Mg5SeS4 (I4/mmm), (114) surface
functional: r2SCAN
surface energy σ: 0.6 J/m^2

tetragonal MnZnGe (P4/nmm), (0 0 1) surface
functional: r2SCAN
surface energy σ: 1.0 J/m^2

monoclinic ScIrO4 (P21/c), (2 1 0) surface
functional: r2SCAN
surface energy σ: 1.4 J/m^2

ZrPdPb (P63/mmc), (0001) surface
functional: r2SCAN
surface energy σ: 1.0 J/m^2